Calculated properties

Task: estimate the optB88-vdW//rev-vdW-DF2 result for the reaction Al(CH₃)₂Cl* → Al(CH₃)Cl* + CH₃* on Al/Ni-terminated NiAl(110) precovered with 1.2 iPr-amd per nm² (1.64 nm² cell, iPr-amd: N,N'-diisopropylacetamidinate) (remark: the same calculation in rev-vdW-DF2 missed its lab check on clean surfaces' barriers; the barrier may be too high, as the path starts above the reactants' lowest state; the saddle has no imaginary mode on a rigid slab).
Answer: activation barrier from the adsorbed reactant 0.54 eV and energy of the transition state relative to the gas-phase reactant -0.41 eV

Q: What does HSE06 ΔSCF on r2SCAN+rVV10 geometries give for a C atom (in C6H7N; bonded to H and 2 C; one of 5 alike) of reacted aniline (bonded to the surface, from which H2S came loose) on zinc-blende ZnS(110) with one H₂S per top-layer Zn, one third dissociated to SH + H (coverage 0.82 per nm²) (remark: not checked against measurements; the surface is metastable, as it has a lower form; other products may be lower)?
A: The core-level C 1s binding-energy shift (relative to C bonded to H and 2 C in gaseous aniline, a mean over 5 such atoms) is -0.50 eV.

Task: estimate the r²SCAN result for O_i in the interfacial region of HfO₂ on Si(001) (0.7 Å into the Si from interface 1, the upper (001) face of Si against HfO2, bonded to 2 Hf + 1 Si at charge 0, bonded to 3 Hf at charge -2) (remark: one site in one model; a metastable level in HSE06; includes a wider rearrangement of the stack; its rebonding leaves an atom further out short of a bond; not converged with the cell's size; its depth differs with its charge; the same calculation in HSE06 missed its lab check).
Answer: transition level above valence band of Si (-1/-2) 0.22 eV

Task: estimate the transition-state theory on HSE06//r2SCAN+rVV10 with r2SCAN+rVV10's prefactor result for a single Fe adatom on 1L-MoTe₂ (remark: the same calculation in r2SCAN+rVV10 missed its lab check on barriers; assumes that the spin changes freely along the path; only a scale, as the barrier is under 3 kT).
Answer: rate per path of hopping in the easiest direction (25 °C) 1.6e+13 s⁻¹, rate per path of hopping in the easiest direction (100 °C) 1.7e+13 s⁻¹, rate per path of hopping in the easiest direction (250 °C) 1.8e+13 s⁻¹ and rate per path of hopping in the easiest direction (400 °C) 1.9e+13 s⁻¹

Q: What does HSE06 on r2SCAN geometries give for a metal with a share of the trapped electrons at an O vacancy holding one H (charge -1; with two electrons trapped on metals) in amorphous In-Zn oxide (In:Zn = 1:5) (remark: such values missed their lab check; a learned potential made the glass; most sites may ionize in a larger cell; some sites include a lasting rearrangement of the glass; most sites are probably less stable than at charge +1)?
A: The size of the quadrupole coupling C_Q of ⁶⁷Zn (mean over 22 sites where that is Zn) is 24.5 MHz, the size of the quadrupole coupling C_Q of ⁶⁷Zn (lowest of 22 sites where that is Zn) is 11.1 MHz, the size of the quadrupole coupling C_Q of ⁶⁷Zn (highest of 22 sites where that is Zn) is 45.8 MHz, the scatter (1σ) of the size of the quadrupole coupling C_Q of ⁶⁷Zn (over 22 sites where that is Zn) is 11.1 MHz, the size of the quadrupole coupling C_Q of ⁶⁷Zn (mean over the 4 sites where it's bonded to 2 O) is 41.6 MHz and the size of the quadrupole coupling C_Q of ⁶⁷Zn (mean over the 4 sites where it's bonded to 2 O and 1 H) is 27.8 MHz.

Q: What does RPBE//rev-vdW-DF2 give for CHCCHCO adsorbed on Al/Ru-terminated RuAl(110) (remark: the same calculation in rev-vdW-DF2 missed its lab check)?
A: The adsorption energy (negative if bound) is -2.89 eV and the formation energy (against CH4(g), H2O(g) and H2(g)) is 5.92 eV.

Task: estimate the r2SCAN+rVV10 result for the band of the Si-O stretch of O bonded to Hf and Si (mixed with the motion of the slab's own bonds; one mode per cell) at the reacting site after the step O-H* + HfCl4 → O-HfCl3* + HCl on amorphous SiO₂ surface model (OH coverage = 4.1 nm⁻²) (1.5 nm² cell) (remark: such values missed their lab check in r2SCAN+rVV10; one small patch, and a learned potential made the glass; the product may have lower forms).
Answer: harmonic wavenumber 1084 cm-1 and harmonic wavenumber with D in place of H 1084 cm-1

Q: What does transition-state theory on RPBE with PBEsol's prefactor give for an isolated Ni adatom on Rh(111) under 1.5% biaxial tensile strain (remark: not checked against measurements; only a scale, as the barrier is under 3 kT)?
A: The rate per path of hopping in the easiest direction (400 °C) is 2e+11 s⁻¹.

Q: What does PBEsol on HSE06 geometries give for a pair made of the O vacancy and Hf at the Ge position in α-quartz germanium oxide in P3₁21, trigonal (charge +1, spin 1/2, about C1 symmetry, nucleus: O with 2 Ge at 1.74 to 1.77 Å, 1.77 Å from the atom with the most spin) (remark: this charge is never the stable one)?
A: The isotropic ¹⁷O hyperfine coupling a is -79.8 MHz, the axial ¹⁷O hyperfine coupling b (A∥ = a + 2b) is -12.4 MHz, the quadrupole coupling eQVzz/h of ¹⁷O is -7.55 MHz and the net spin on the atom (in its Voronoi cell) is 0.082 electrons.

Task: estimate the r2SCAN on HSE06 geometries result for a pair made of an O self-interstitial and Nb at the Zr position in monoclinic zirconium oxide in P2₁/c, monoclinic (charge 0, spin 1/2, about C1 symmetry, nucleus: Zr with 8 O at 2.07 to 2.36 Å, 2.12 Å from the atom with the most spin) (remark: this charge is never the stable one; the isotropic part is numerically unsure by about 3 MHz; the isotropic part lacks core polarization; in a test radical the isotropic part was over 25% off the all-electron value).
Answer: isotropic ⁹¹Zr hyperfine coupling a 14.3 MHz

Q: What does PBEsol (partly with r2SCAN force constants) + T-matrix and Boltzmann transport give for Si at the O position in c-indium sesquioxide (charge +4, Si relaxed off the site, like an interstitial beside a vacancy, no free-carrier scattering, 1e20 defects/cm³) (remark: the same calculation in r2SCAN missed its lab check on dopants that give free carriers)?
A: The mean phonon-defect scattering rate from the mass change alone (0.5 THz) is 0.00019 ns⁻¹, the mean phonon-defect scattering rate from the mass change alone (1 THz) is 0.0029 ns⁻¹, the mean phonon-defect scattering rate from the mass change alone (1.5 THz) is 0.014 ns⁻¹, the mean phonon-defect scattering rate from the mass change alone (2 THz) is 0.047 ns⁻¹, the mean phonon-defect scattering rate from the mass change alone (3 THz) is 0.16 ns⁻¹ and the mean phonon-defect scattering rate from the mass change alone (4 THz) is 0.21 ns⁻¹.

Q: What does r2SCAN-D4//ωB97X-D3(BJ) give for dissociative electron attachment to gas-phase Mn(CF₃)(CO)₅ forming CF₃⁻ and Mn(CO)₅ (remark: not checked against measurements)?
A: The thermochemical threshold energy at 0 K is 0.71 eV.

Q: What does PBEsol ΔSCF on r2SCAN geometries give for a Hf atom (bonded to 6 O at 2.10 to 2.29 Å and 1 N at 2.20 Å; bonded to the added N; 2.9 Å into the monoclinic HfO2(010) from the electrode's outer plane) at N on O's site (1.4 Å outside the electrode's outer plane) in a stack of monoclinic HfO2(010) between Mo(110) electrodes (remark: atoms' shifts narrowly missed their lab check; one small model of the interface; a final state screened by an electron from the metal, up to 1 eV under the poorly screened one; the oxide's binding energies are probably too high)?
A: The difference of the Hf 4f binding energy from that of gaseous HfF4 (the solid's counted from the Fermi level, and the gas's from the vacuum level) is -8.79 eV.

Q: What does binary-encounter-Bethe (BEB) theory on G0W0 levels//ωB97X-D3(BJ) give for gaseous B(CF3)Cl2 (name: dichloro(trifluoromethyl)borane) (remark: not checked against measurements)?
A: The electron-impact ionization rate coefficient (Maxwellian electrons, kT = 2 eV) is 8.5e-17 m³/s, the electron-impact ionization rate coefficient (Maxwellian electrons, kT = 3 eV) is 1.1e-15 m³/s, the electron-impact ionization rate coefficient (Maxwellian electrons, kT = 5 eV) is 9.7e-15 m³/s and the electron-impact ionization rate coefficient (Maxwellian electrons, kT = 10 eV) is 6.5e-14 m³/s.

Q: What does HISS give for O interstitial near the polar-face interfaces of SiO₂ on 4H-SiC, model 3 (5.6 Å into the 4H-SiC from interface 1, the Si face, (0001), of 4H-SiC against SiO2, bonded to 1 C + 2 Si at charge +2, bonded to 4 Si at charge -2) (remark: one site in one model; one charge is only metastable; a charge may be bound only by the small cell; the same calculation in HSE06 missed its lab check)?
A: The transition level above valence band of 4H-SiC (0/-1) is 4.10 eV.

Q: What does PBEsol ΔSCF on r2SCAN+rVV10 geometries give for a surface Cl atom (bonded to H and Hf; donating an H bond to Cl; 0.9 Å above the adsorbate-free surface's top heavy atom) beside reacted HF (split into F (on Hf) and H (on Cl)) on chlorinated monoclinic HfO2(-111), with 2.3 terminal Cl and 6.9 bridging Cl per nm² (coverage 0.76 per nm²) (remark: its lab check passed, but had no case like this; other products may be lower)?
A: The core-level Cl 2p3/2 binding energy (from the vacuum level of the adsorbate-free surface, calibrated to one measured line) is 205.60 eV.

Q: What does a mean-field microkinetic model on RPBE//rev-vdW-DF2 (worse than guessing on published processes) give for W(110) surface under thermal ALD of W with WCl₆, O₂ and NH₃ supplied in turn (doses: 10 Pa for 2 s then 100 Pa for 10 s then 100 Pa for 10 s, with 5 s purges) (remark: this model missed its lab check; saturation is unsure, as dense layers rebuild the surface; no growth of W, with solid W17O47 favoured; that may be false, as this functional puts deposition too far uphill)?
A: The net W growth per cycle (400 °C) is 0.00 atoms/nm².

Q: What does r2SCAN with HSE06 band edges give for the Ti interstitial in cubic MgZn₇Se₈ in F4̄3m, cubic (an ordered alloy) (remark: a lower state may be missing)?
A: The zero phonon line (hole capture at charge +1) is 1.49 eV, the relaxation energy (hole capture at charge +1) is 0.29 eV, the mean phonon energy (hole capture at charge +1) is 24 meV, the lower bound on the Huang Rhys factor (hole capture at charge +1) is 12.2, the classical barrier to nonradiative capture (hole capture at charge +1) is 1.22 eV and the emission width at 300 K (hole capture at charge +1) is 0.30 eV.

Q: What does HSE06 ΔSCF on r2SCAN+rVV10 geometries give for a C atom (in C4H13AlNO; bonded to 3 H and C) of the adsorbed product of the step O-AlH2(NEtMe2)* + H2O → O-AlH(OH)(NEtMe2)* + H2 (earlier: AlH3(NEtMe2) binds at O-H and loses H as H2) on hydroxylated α-Al₂O₃(0001) surface with 15.3 bridging OH groups per nm² (coverage 0.73 per nm²) (remark: its lab check passed, but had no case like this; the product may have lower forms)?
A: The core-level C 1s binding energy (from the vacuum level of the adsorbate-free surface, calibrated to one measured line) is 289.14 eV.

Task: estimate the HSE06 result for Ni at the Hf position in zircon-type hafnium(IV) silicate (remark: a charge may not be stable; this method missed its lab check).
Answer: highest stable charge 2 e

Task: estimate the r2SCAN on r2SCAN+rVV10 geometries result for an O atom (bonded to 2 O) of intact adsorbed O3 on bare β-Si3N4(10-10) (coverage 0.76 per nm²) (remark: a bond of the surface opens; less sure, as electrons probably drifted into a level that the hole pulls down).
Answer: Bader charge of O (with the core hole, counting its charge) -0.01 e and adsorbate's gain of Bader electrons with the core hole (which overstates the charge transfer) 0.46

Task: estimate the HSE06 result for the Fe interstitial in hafnium zirconate (HfZrO₄) in P2₁, monoclinic (an ordered alloy) (remark: a lower state may be missing; less sure for a partly filled d or f shell; a charge may not be stable; an unsure finite-size correction; the carriers may be the host's own; the host's gap may be too narrow; this method missed its lab check).
Answer: transition level above valence band (+5/+4) 0.15 eV and transition level below conduction band (+5/+4) 5.58 eV

Q: What does HSE06+D3(BJ)//r2SCAN+rVV10 give for a 2-atom niobium cluster supported on monolayer HfS₂ in the 1T phase (lowest form found, unreacted with the surface) (remark: the same calculation in r2SCAN+rVV10 missed its lab check)?
A: The binding energy per atom against isolated adatoms (positive if bound) is -0.04 eV, the energy to detach one atom as an isolated adatom is -0.09 eV and the binding energy per atom against free atoms (positive if bound) is 4.63 eV.

Task: estimate the r²SCAN result for a pair made of the Be interstitial and As at the N position in gallium mononitride (GaN) (charge +2).
Answer: Bader charge of Ga (one atom 3.1 Å from the defect's centre) 1.43 e, Bader charge of Ga (one atom 3.5 Å from the defect's centre, the lower in value of 2 sorts there) 1.45 e, Bader charge of Ga (mean over 2 atoms 3.5 Å from the defect's centre, the higher in value of 2 sorts there) 1.59 e and Bader charge of N (one atom 4.2 Å from the defect's centre) -1.60 e